Calculated properties

RPBE on rescaled r2SCAN geometries predicts that the Cu-C pair (Cu on Ru's site and interstitial C) in Ru [P63/mmc] (96-site supercell) (remark: not checked against measurements) has an E_bind for the most energetically favourable geometry found (positive if bound) of 0.149 eV. PBEsol on rescaled r2SCAN geometries predicts that the Cl-S pair (Cl on Mo's site and S on Mo's site) in Mo [Im-3m] (108-site supercell) (remark: the same calculation in r2SCAN missed its lab check on indium's pairs in Cu and Ag; the two sharing one site, which wasn't tried, may be lower) has an E_bind for the most energetically favourable geometry found (positive if bound) of 0.683 eV.